Compound	Space group	System	Theory	Result
ScHf3N4	Pm-3m	-	G0W0@r2SCAN	G0W0 electron lifetime at 2 eV 6.9 fs; electron IMFP at 2 eV (G0W0) 6.0 nm; electron IMFP at 5 eV (G0W0) 1.08 nm; G0W0 quasiparticle lifetime of holes 2 eV below the Fermi level 6.9 fs; hole IMFP at 2 eV (G0W0) 6.6 nm
monoclinic Li₂ErCuBr₆	C2	-	HSEsol	mass density 4.60 g/cc; decomposition energy ΔEd (compound minus competing phases) 27 meV atom⁻¹
hexagonal Ta₆Ga₅	P6₃/mmc	(101̄0) facet	r2SCAN	surface energy per unit area 2.28 J/m²
1:2 ordered perovskite Ba₃MgNb₂O₉	-	-	r2SCAN	lattice thermal conductivity κa at 300 K from r2SCAN BTE calculations 5.27 W/m-K; r2SCAN lattice thermal conductivity κL in the b direction at 300 K from the phonon Boltzmann equation 5.27 W/m-K; lattice thermal conductivity along [001] at 300 K obtained by solving the BTE with r2SCAN force constants 4.84 W/m-K; phonon mean free path at 50% cumulative lattice thermal conductivity at 300 K (BTE, r2SCAN) 33.7 nm; average LTC at 300 K excluding isotope scattering, from r2SCAN Boltzmann transport calculations 5.15 W/m-K; 4ph scattering rate Γ_4ph normalised by the total rate for heat-carrying modes at 300 K (BTE with r2SCAN force constants) 6.2 %
orthorhombic Sc₃AsSe₂	Immm	-	r2SCAN	ρλ product 14.4 10⁻¹⁶ Ω m²; ρ × λ (best axis) 11.8 10⁻¹⁶ Ω m²; product of bulk resistivity and mean free path along the least favourable axis 18.4 10⁻¹⁶ Ω m²; charge-current spin polarization Pj (majority spin positive) 0.00 %
tetragonal Ba₂HfO₄	I4/mmm	-	r2SCAN0	ε_inf 3.71; min. optical phonon freq. (Γ point) 89 cm-1; ω_max(Γ) with LO–TO splitting 660 cm-1
orthorhombic Na₃AgO₂	Ibam	-	r2SCAN+rVV10	net magnetization 0.00 μ_B/atom
tetragonal KAg₂PS₄	I4̄2m	-	r2SCAN+rVV10	mass density 3.89 g/cc; decomposition energy ΔEd (compound minus competing phases) -22 meV atom⁻¹; cohesive energy Ec 3.48 eV atom⁻¹
tetragonal Cd₃BeTe₄	I4̄2m	-	DD-r2SCANH with spin-orbit coupling	theoretical bandgap 2.09 eV
C15 HfNi₂	-	-	r2SCAN	mass density 12.15 g/cc; decomposition energy ΔEd (compound minus competing phases) 42 meV atom⁻¹; cohesive energy Ec 5.68 eV atom⁻¹; DOS(EF) 0.57 per eV per atom
Ca5Bi2Sb2	Cmce	-	r2SCAN+rVV10	ΔEf -1.09 eV atom⁻¹
trigonal CaMg₂As₂	P3̄m1	-	r2SCAN+rVV10	maximum acousto-optical figure of merit n⁶p²/(ρv³) for longitudinal sound waves 4.07 10⁻¹⁵ s³/kg; Brillouin figure (n⁷p²/ρv)_max 64.0 10⁻⁹ m² s/kg; pressure coefficient of the mean refractive index -0.75 10⁻³ per GPa; maximum stress-optic constant C 11.56 per TPa